At the r²SCAN molecular dynamics level, the recoil ejection of Hf from the surface of m-HfO2(001), bare and reconstructed, then with O replaced by 2 Br at 0.9 per nm² (kick along the outward normal to the Hf atom, which has 5 Hf-O and 1 Hf-Br bonds to the surface and lies 1.92 Å below the highest atom, 1.06 nm² cell at 0 K, one trajectory after a recoil of 14.96 eV, the departing fragment being the kicked atoms with any ligands that hung on them, less any that have broken away) (remark: may be off, as the trajectory didn't conserve energy well) shows an E_⊥ of the departing fragment at 132.54 fs of 1.69 eV, an E_⊥ of the departing fragment at 175.61 fs of 0.94 eV, an E_⊥ of the departing fragment at 230.59 fs of 0.82 eV, an E_⊥ of the departing fragment at 283.27 fs of 0.87 eV and an E_⊥ of the departing fragment at 346.27 fs of 0.52 eV.